First-principles data

We ran r2SCAN meta-GGA on MgRh4Sn3Y2 in P-4m2 and found that its 5p orbital population per Sn atom (occupied states) is 2.9 and its occupied Sn 5p band centre relative to EF is -3.27 eV. When AsAuLa in Cm is calculated with r2SCAN meta-GGA, the average volume per atom is 24.3 Å3/atom. We ran r2SCAN meta-GGA on CrSe4SnZn in Imma and found that its elastic constant C44 is 32.8 GPa, its elastic constant C55 is 35.7 GPa and its elastic constant C66 is 15.6 GPa. We ran r2SCAN meta-GGA on ZrTe in P-6m2 and found that its σ_abs/V for a small spherical nanoparticle in water at λ = 400–700 nm is 13 μm²/μm³ and its σ_abs/V for a small spherical nanoparticle in water at λ = 700–1350 nm is 4.3 μm²/μm³. We ran r2SCAN meta-GGA on AgAu4Ga3Y2 in P-4m2 and found that its shortest Au–Ga bond length is 2.46 Å, its shortest Ag–Au bond length is 2.71 Å and its shortest Y–Au bond length is 3.21 Å. We ran r2SCAN shifted to the HSE06 gap+SOC on Ba2KO5Pa in Immm and found that its na(589 nm) is 1.86, its real part of the refractive index for E ∥ b at 589 nm is 1.86 and its real part of the refractive index for E ∥ c at 589 nm is 1.92. When CuEuSScSe2 in Cmcm is calculated with r2SCAN meta-GGA, the calculated Eg^dir is 0.17 eV. We ran r2SCAN meta-GGA on AgS6Sb3 in P21/m and found that its silver 4d density of states at the Fermi energy per eV per silver atom is 0.31, its antimony 5s density of states at the Fermi energy per eV per antimony atom is 0.20, its antimony 5p density of states at the Fermi energy per eV per antimony atom is 0.095 and its sulfur 3p density of states at the Fermi energy per eV per sulfur atom is 0.47. We ran r2SCAN+U on CrNaO8W2 in P2/c and found that its hydrostatic pressure coefficient of the energy gap is -3.4 meV/GPa, its calculated hydrostatic deformation potential of the gap (dE_g/dlnV) is 0.34 eV, its calculated volume deformation potential of the minimum direct band gap is -0.07 eV, its logarithmic derivative of the magnetic moment with respect to volume is 0.11 and its bulk modulus of elasticity is 102 GPa. We ran r2SCAN meta-GGA on CaMn2O6S2Sr4 in P-4m2 and found that its m(Mn) is 3.24 Bohr magnetons. When Mg3RhAg2 in P4/mmm is calculated with r2SCAN meta-GGA, the plasma energy ħω_p is 6.26 eV, the rms band velocity at the Fermi level is 9.54 ×10⁵ m/s, the ρ0λ product is 12.4 ×10⁻¹⁶ Ω m², the smallest principal plasma frequency is 6.09 eV, the largest principal value of ωp is 6.58 eV and the resistivity–mean free path product along the best axis is 11.9 ×10⁻¹⁶ Ω m². We ran r2SCAN+U shifted to the HSE06 gap on Cs2F6GaV in R-3m and found that its static refractive index n(0) is 1.62, its high-frequency dielectric constant is 2.64, its 589 nm refractive index is 1.64, its Abbe number Vd is 45, its E_onset (direct absorption, α = 1/μm) is 5.35 eV and its calculated onset–gap separation (E_onset − E_gap) is 1.68 eV. We ran r2SCAN+rVV10 on SiSb in C2/m and found that its average volume per atom is 28.0 Å3/atom. When O12P4RbTm in P21/c is calculated with r2SCAN meta-GGA, the mean Rb Bader volume is 26.7 Å3, the mean Tm Bader volume is 11.8 Å3, the mean P Bader volume is 2.9 Å3 and the mean O Bader volume is 15.3 Å3. When Na2CeSnBr8 in P2/m is calculated with r2SCAN+rVV10, the mean Bader charge on sodium atoms is 0.87 e, the mean Bader charge on cerium atoms is 2.02 e, the mean Bader charge on tin atoms is 1.38 e and the mean Bader charge on bromine atoms is -0.64 e. We ran r2SCAN meta-GGA on Mg5Pt2Sr in Immm and found that its calculated band gap is 0.00 eV. When Bi2O24P6Ti3 in R3 is calculated with r2SCAN shifted to the HSE06 gap, the static refractive index n(0) is 1.88, the high-frequency dielectric constant is 3.55, the 589 nm refractive index is 1.94, the long-wavelength birefringence is 0.011, the birefringence value (Δn) at λ = 589 nm is 0.011 and the Abbe number Vd is 23. When H6N4O4Pd in P-1 is calculated with r2SCAN+rVV10, the m*_DOS (electrons) is 2.1 mₑ, the Nc at room temperature is 7.8e+19 per cm³, the spacing of the two lowest CBs is 0.81 eV, the effective mass of holes is 7.4 mₑ, the mh* (DOS) is 11 mₑ and the NV (300 K) is 9.5e+20 per cm³. We ran r2SCAN+U on F9NiSn3 in Cc and found that its average volume per atom is 16.4 Å3/atom. We ran r2SCAN+SOC on Al2O5Pb in Cmcm and found that its SOC-induced valence-band spin splitting is 0.00 meV, its valence-band spin-splitting constant is 0.00 eV Å, its conduction-band spin splitting is 0.00 meV and its spin-splitting parameter α of the conduction band is 0.00 eV Å. We ran r2SCAN meta-GGA on Fe2Al in C2/m and found that its real relative permittivity (n² − k²) at 633 nm is -4.1 and its imaginary permittivity ε″ at 633 nm is 15. When MnO6PaRa2 in I4/mmm is calculated with r2SCAN+U, the me* is 1.50 mₑ. We ran r2SCAN+rVV10 on LaSb3Se6 in P21/m and found that its elastic constant C46 is 3.9 GPa. We ran r2SCAN+rVV10 on NdYbSe3 in Cmcm (remark: 4f moments left out) and found that its logarithmic derivative of the magnetic moment with respect to volume is -0.47 and its bulk modulus of elasticity is 65.7 GPa. We ran r2SCAN+rVV10 shifted to the HSE06 gap on N2S2Sr5 in C2/m and found that its static refractive index n(0) is 2.24, its high-frequency dielectric constant is 5.03, its 589 nm refractive index is 2.56, its long-wavelength birefringence is 0.101, its birefringence value (Δn) at λ = 589 nm is 0.222 and its E_onset (direct absorption, α = 1/μm) is 2.10 eV. When Hf2Zr in I4/mmm is calculated with r2SCAN meta-GGA, the σ_abs/V for a small spherical nanoparticle in water at λ = 400–700 nm is 18 μm²/μm³ and the σ_abs/V for a small spherical nanoparticle in water at λ = 700–1350 nm is 5.2 μm²/μm³. When Al2GeMgO6 in C2/c is calculated with HSE06 hybrid DFT, the calculated band gap is 4.66 eV. When AlBeInSe4 in I-4 is calculated with r2SCAN meta-GGA, the average volume per atom is 24.1 Å3/atom. When Pd2SbSr2 in C2/c is calculated with r2SCAN+rVV10 (remark: metallic, and in good metals electrons carry most of the heat), the ratio of bulk modulus to shear modulus is 2.39, the compressional wave velocity is 3.81 km s⁻¹, the shear sound velocity is 1.98 km s⁻¹, the mean sound speed is 2.21 km s⁻¹, the characteristic Debye temperature Θ is 226 K and the κL,min is 0.51 W/m-K. When Ca2HfTaP4 in P2/m is calculated with r2SCAN meta-GGA, the calculated band gap is 0.00 eV. We ran r2SCAN meta-GGA on Hf4Mn3Ni in P2/m and found that its average volume per atom is 17.3 Å3/atom. When InNbO4 (indium orthoniobate) in C2/m is calculated with r2SCAN meta-GGA, the elastic constant C44 is 26.1 GPa, the elastic constant C55 is 32.6 GPa, the elastic constant C66 is 43.0 GPa, the elastic constant C15 is -1.5 GPa, the elastic constant C25 is -0.7 GPa and the elastic constant C35 is 12.5 GPa.